{"formula": "Au2PtIn", "sg": "I-4m2, no. 119", "xc": "DFT (r2SCAN)", "mean Bader atomic volume of gold [Å^3]": 18.4, "mean Bader atomic volume of platinum [Å^3]": 19.0, "mean Bader atomic volume of indium [Å^3]": 14.3}
{"formula": "Bi2Sn3Te2S4", "sg": "R-3m, no. 166", "xc": "r²SCAN+rVV10", "mean Bader atomic volume of bismuth [Å^3]": 25.1, "mean Bader atomic volume of tin [Å^3]": 22.3, "mean Bader atomic volume of tellurium [Å^3]": 39.9, "mean Bader atomic volume of sulfur [Å^3]": 26.8}
{"formula": "CdSbO2I", "sg": "P21/m, no. 11", "xc": "DFT (r2SCAN)", "mean Bader atomic volume of cadmium [Å^3]": 16.6, "mean Bader atomic volume of antimony [Å^3]": 19.9, "mean Bader atomic volume of oxygen [Å^3]": 14.0, "mean Bader atomic volume of iodine [Å^3]": 40.9}
{"formula": "CaAg2Zn9", "sg": "R-3m, no. 166", "xc": "DFT (r2SCAN)", "mean Bader atomic volume of calcium [Å^3]": 13.4, "mean Bader atomic volume of silver [Å^3]": 19.8, "mean Bader atomic volume of zinc [Å^3]": 15.2}
{"formula": "Mg4Ir2B3", "sg": "C2/m, no. 12", "xc": "DFT (r2SCAN)", "mean Bader atomic volume of magnesium [Å^3]": 6.1, "mean Bader atomic volume of iridium [Å^3]": 32.8, "mean Bader atomic volume of boron [Å^3]": 12.7}
{"formula": "LaRu3Si7", "sg": "R-3c, no. 167", "xc": "DFT (r2SCAN)", "mean Bader atomic volume of lanthanum [Å^3]": 18.5, "mean Bader atomic volume of ruthenium [Å^3]": 18.2, "mean Bader atomic volume of silicon [Å^3]": 14.0}
{"formula": "Ru2RhPt6", "sg": "C2/m, no. 12", "xc": "DFT (r2SCAN)", "mean Bader atomic volume of ruthenium [Å^3]": 13.2, "mean Bader atomic volume of rhodium [Å^3]": 13.8, "mean Bader atomic volume of platinum [Å^3]": 15.4}
{"formula": "HfNb3Co8", "sg": "R3m, no. 160", "xc": "DFT (r2SCAN)", "mean Bader atomic volume of hafnium [Å^3]": 13.1, "mean Bader atomic volume of niobium [Å^3]": 14.5, "mean Bader atomic volume of cobalt [Å^3]": 12.6}
{"formula": "LaAuCd2", "sg": "Cmcm, no. 63", "xc": "DFT (r2SCAN)", "mean Bader atomic volume of lanthanum [Å^3]": 23.9, "mean Bader atomic volume of gold [Å^3]": 26.5, "mean Bader atomic volume of cadmium [Å^3]": 23.3}
{"formula": "Ba2CeNiO5", "sg": "Cmc21, no. 36", "xc": "r²SCAN+U", "mean Bader atomic volume of barium [Å^3]": 23.6, "mean Bader atomic volume of cerium [Å^3]": 16.0, "mean Bader atomic volume of nickel [Å^3]": 11.0, "mean Bader atomic volume of oxygen [Å^3]": 15.2}
{"formula": "MgZrPtGa", "sg": "F-43m, no. 216", "xc": "DFT (r2SCAN)", "mean Bader atomic volume of magnesium [Å^3]": 5.6, "mean Bader atomic volume of zirconium [Å^3]": 14.3, "mean Bader atomic volume of platinum [Å^3]": 29.2, "mean Bader atomic volume of gallium [Å^3]": 21.3}
{"formula": "Nb2Co3Rh3", "sg": "Pmmm, no. 47", "xc": "DFT (r2SCAN)", "mean Bader atomic volume of niobium [Å^3]": 12.2, "mean Bader atomic volume of cobalt [Å^3]": 11.8, "mean Bader atomic volume of rhodium [Å^3]": 16.0}
{"formula": "Li2MgPb", "sg": "Fm-3m, no. 225", "xc": "DFT (r2SCAN)", "mean Bader atomic volume of lithium [Å^3]": 3.8, "mean Bader atomic volume of magnesium [Å^3]": 13.1, "mean Bader atomic volume of lead [Å^3]": 56.7}
{"formula": "MnIr3", "sg": "P63/mmc, no. 194", "xc": "DFT (r2SCAN)", "mean Bader atomic volume of manganese [Å^3]": 8.9, "mean Bader atomic volume of iridium [Å^3]": 15.5}
{"formula": "YbUTe4", "sg": "Imm2", "xc": "r²SCAN+rVV10", "mean Bader atomic volume of ytterbium [Å^3]": 16.8, "mean Bader atomic volume of uranium [Å^3]": 21.9, "mean Bader atomic volume of tellurium [Å^3]": 35.9}
{"formula": "Sc6Al2C", "sg": "Fm-3m, no. 225", "xc": "DFT (r2SCAN)", "mean Bader atomic volume of scandium [Å^3]": 13.5, "mean Bader atomic volume of aluminum [Å^3]": 37.8, "mean Bader atomic volume of carbon [Å^3]": 17.1}
{"formula": "PbHgGa2I8", "sg": "C2/m", "xc": "r²SCAN+rVV10", "mean Bader atomic volume of lead [Å^3]": 27.7, "mean Bader atomic volume of mercury [Å^3]": 49.9, "mean Bader atomic volume of gallium [Å^3]": 15.4, "mean Bader atomic volume of iodine [Å^3]": 48.5}
{"formula": "ScAuIn2", "sg": "P4/mmm, no. 123", "xc": "DFT (r2SCAN)", "mean Bader atomic volume of scandium [Å^3]": 12.0, "mean Bader atomic volume of gold [Å^3]": 26.3, "mean Bader atomic volume of indium [Å^3]": 22.1}
{"formula": "Pt7InP2", "sg": "I4/mmm, no. 139", "xc": "DFT (r2SCAN)", "mean Bader atomic volume of platinum [Å^3]": 17.4, "mean Bader atomic volume of indium [Å^3]": 13.0, "mean Bader atomic volume of phosphorus [Å^3]": 11.0}
{"formula": "BaLaAuTe3", "sg": "P21/m, no. 11", "xc": "r²SCAN+rVV10", "mean Bader atomic volume of barium [Å^3]": 28.6, "mean Bader atomic volume of lanthanum [Å^3]": 23.0, "mean Bader atomic volume of gold [Å^3]": 25.6, "mean Bader atomic volume of tellurium [Å^3]": 44.1}
{"formula": "TlNdSe2", "sg": "R-3m, no. 166", "xc": "r²SCAN+rVV10", "mean Bader atomic volume of thallium [Å^3]": 31.2, "mean Bader atomic volume of neodymium [Å^3]": 20.1, "mean Bader atomic volume of selenium [Å^3]": 35.1}
{"formula": "NbPd3Al2", "sg": "P4/mmm, no. 123", "xc": "DFT (r2SCAN)", "mean Bader atomic volume of niobium [Å^3]": 15.3, "mean Bader atomic volume of palladium [Å^3]": 20.4, "mean Bader atomic volume of aluminum [Å^3]": 6.1}
{"formula": "Ta5GaSn2", "sg": "I4/mcm, no. 140", "xc": "DFT (r2SCAN)", "mean Bader atomic volume of tantalum [Å^3]": 17.1, "mean Bader atomic volume of gallium [Å^3]": 16.2, "mean Bader atomic volume of tin [Å^3]": 21.4}
{"formula": "potassium hexafluorotitanate (K2TiF6)", "sg": "Fm-3m, no. 225", "xc": "DFT (r2SCAN)", "mean Bader atomic volume of potassium [Å^3]": 19.2, "mean Bader atomic volume of titanium [Å^3]": 6.3, "mean Bader atomic volume of fluorine [Å^3]": 15.7}